{"compound": "Na2KB3O6", "space_group": "C2/c", "method": "r²SCAN", "density [g/cm³]": 2.47, "energy above competing phases [meV/atom]": 17, "cohesive energy [eV/atom]": 5.65}
{"compound": "Au2RbCs4Cl3", "space_group": "Amm2", "method": "r2SCAN+rVV10", "density [g/cm³]": 5.41, "energy above competing phases [meV/atom]": 11, "cohesive energy [eV/atom]": 3.06}